Formula  Symmetry  Theory  ΔHf [eV atom⁻¹]  measured
monoclinic Tl₂WO₄  C2, no. 5  r2SCAN+rVV10  -1.76  Tl2WO4 (phase not stated): formation enthalpy = -1159 kJ/mol (298 K)
cubic MgCd₃S₄  Pm3̄m, no. 221  r2SCAN+rVV10  -0.96  -
trigonal CsBa₆ScRu₄O₁₈  P3̄m1, no. 164  r2SCAN+rVV10  -2.35  -
orthorhombic CsPr₅Ru₉Ir₃Si₁₀Bi₂  Pmm2, no. 25  r²SCAN  -0.83  -